DFT results

Calculations on an In atom (bonded to 5 O at 2.07 to 2.27 Å) in amorphous InGaZnO₄ (a-InGaZnO₄) (quenched structure 6, no defects) with LAK on r2SCAN geometries (remark: such values missed their lab check, which had only other elements; a learned potential made the glass) yield a C_Q(¹¹⁵In) of -218 MHz.